Calculated properties

Task: estimate the SevenNet-0 (machine-learned potential) result for CuSrLiCl3F3 (P1, #1) (remark: not the ground state; doubtful: the cell and its end members may not have kept one structure).
Answer: LiSrCuF6–LiSrCuCl6 mixing energy (P312 endmembers as reference) -15.51 meV atom⁻¹